Simulation summary

ωB97M-V//ωB97X-D3(BJ) run on gas-phase dissociative ionization e⁻ + Ta(tBu)F4 → Ta(tBu)F3⁺ (rearranged) + F + 2 e⁻ (remark: not checked against measurements) finished: thermochemical threshold Eth(0 K) = 12.58 eV
ωB97X-D3(BJ) run on gas-phase abstraction Ti(N(CH3)2)3Cp + H → Ti(CH3NCH2)(N(CH3)2)2Cp + H2 finished: ΔS‡(298 K, 1 bar) relative to separated reactants on the doublet surface = -102.8 J/(mol K), zero-point energy correction to the activation enthalpy from separated reactants (doublet pathway) = -3.7 kJ mol⁻¹